Calculated properties

crystal & system & theory & remark & relative energy with respect to the preferred configuration with site symmetry 2 [eV] & mean NN distance d_NN of Hf [angstrom] & d_min(Hf–NN) [angstrom] & largest distance from Hf to a nearest neighbor [angstrom] & Hf off-center displacement [angstrom] \\
\hline
Zn2SnO4 (P4122) with 6.25% of the Zn sites occupied by Hf (1.5×10²¹ cm⁻³) & periodic array of neutral dopants, site beside 6 O, at the undoped r2SCAN lattice, lowest competing form, site symmetry 1 & DFT (r2SCAN) & not checked against measurements & 0.13 & 2.109 & 1.965 & 2.293 & 0.15 \\